First-principles data

crystal	symmetry	functional	rigidity modulus [GPa]	E [GPa]
monoclinic MnMgNa<sub>2</sub>O<sub>4</sub>	#10	r2SCAN+U	88	213
ReTeS	F-43m	r2SCAN+rVV10	51	128
rhombohedral Mg<sub>4</sub>NaAs<sub>3</sub>	#166	r²SCAN	28	69.1
cubic Bi<sub>3</sub>In<sub>4</sub>P	#215	r2SCAN+rVV10	18	46
CuFeO(PO4)	Pnma	r2SCAN+U	60	159
tetragonal MnAs<sub>2</sub>O<sub>4</sub>	#135	r2SCAN+U	22	59
hexagonal Ru<sub>3</sub>Ta	#187	r²SCAN	61	171
cementite-type tricobalt carbide	-	r²SCAN	72	198
Mn2V3O8	C2/m	r2SCAN+U	48	131
orthorhombic AlHo<sub>3</sub>C<sub>3</sub>	#62	r²SCAN	61.2	158
cubic perovskite BaNbO3	Pm-3m	r²SCAN	100	253
Ca6HfO8	Fm-3m	r2SCAN+rVV10	76	186
monoclinic CuAgF<sub>3</sub>	#14	r2SCAN+U+rVV10	18	52
monoclinic CsLiSO<sub>3</sub>·2H<sub>2</sub>O	#8	r2SCAN+rVV10	11	28
MgCdO2	Pna21	r²SCAN	32.2	88.5
orthorhombic AlCoEr	#38	r²SCAN	48	123